At the r2SCAN level, a Ni-for-Ag substitution (Ni_Ag) in intermetallic CoAg (space group R-3m, no. 166) (1 in 16) shows an average DOS within approximately ±0.4 eV of the Fermi level of 0.646 states/eV per atom, a degree of spin polarisation around E_F of -59.01 %, a total magnetic moment per cell of 29.95 μB and a highest spin magnetic moment among all atomic sites of 2.016 μB.

At the PET-OMAD-S (machine-learned potential) level, PdPtSbSn (space group P3m1, no. 156) shows an atomic volume of 20 A^3/atom.

According to r2SCAN, a P-for-C substitution (P_C) in B1 HfC (1 in 16) has a length of lattice vector a of 4.675 angstrom, an average nearest-neighbor distance at the 6-coordinate dopant site of 2.455 angstrom and a ΔV_atom/V_atom of 2.654 %.

At the PBEsol level, neutral interstitial Cl (Cl_i) in LiAgCl2 (lithium silver chloride) (space group R-3m, no. 166) (28-atom cell) shows a maximum host-atom displacement of 1.624 angstrom.

According to r2SCAN, a neutral He interstitial in alpha-B (space group R-3m) (48-atom cell, from the pure elements) has a formation energy of 1.6 eV.

According to PBEsol, intermetallic Co3NiCu2 (space group C2/m, no. 12) has an average DOS within approximately ±0.2 eV of the Fermi level of 1.357 states/eV per atom, a degree of spin polarisation around E_F of -75.41 % and a highest spin magnetic moment among all atomic sites of 1.654 μB.

According to PBEsol, ordered W0.5Mo0.5 (space group Cmmm, no. 65) has a length of lattice vector a of 3.146 angstrom, a lattice constant b of 4.443 angstrom, a c-axis length of 13.32 angstrom, a crystal density of 14.97 g/cm³, an average nearest-neighbor distance of 2.715 angstrom and a minimum distance between any two atoms of 2.710 angstrom.

According to LDA, the (101) surface of Bi2O2Se (space group I4/mmm, no. 139) (11.2 Å film) has a calculated bandgap energy of 1.2 eV.

According to PET-OMAD-S (machine-learned potential), the (11-20) surface of Ga3PAsSb (space group P3m1, no. 156) (6.1 Å film) has a surface energy σ of 0.6 J/m^2.

At the rev-vdW-DF2 level, Sc2Sb2S3Te3 (space group Cm, no. 8) (remark: doubtful: it includes the strain energy of another functional's geometry) shows an E_form of -0.8 eV/atom.

According to MACE-MPA-0+D3(BJ) (machine-learned potential), BeSnAs2 (beryllium tin arsenide) (space group R3m, no. 160) has an incompressibility of 71 GPa.

According to SevenNet-l3i5 (machine-learned potential), KLaTi2O6 (potassium lanthanum titanium oxide) (space group Fm-3m, no. 225) has a G_VRH of 96.60 GPa, an E_VRH of 244.0 GPa, an elastic tensor component C11 of 306.0 GPa, an elastic tensor component C12 of 104.1 GPa, an elastic tensor component C44 of 93.82 GPa and a Poisson's ratio ν_H in the Hill approximation of 0.263.

At the SevenNet-0 (machine-learned potential) level, zinc blende CdO shows an E_form of -1.0 eV/atom. As measured, CdO (monteponite, Fm-3m) has a formation enthalpy of -61.7 kcal/mol, or -1.34 eV/atom (298 K).

According to PBE, a (001) film of MoSi2 (about 8 Å thick, with Ge for the outermost Si) (remark: doubtful) has an average DOS within approximately ±0.2 eV of the Fermi level of 0.561 states/eV per atom.

According to PBE, ordered Nb3Al0.5In0.5 (space group Pm-3, no. 200) has an average DOS within approximately ±0.4 eV of the Fermi level of 1.287 states/eV per atom and a maximum zone-centre phonon frequency ω_max of the modelled cell of 271.7 cm⁻¹.

At the PBEsol level, the (111) surface of β-Co (22.1 Å film) shows a net spin moment of 1.6 μB per atom.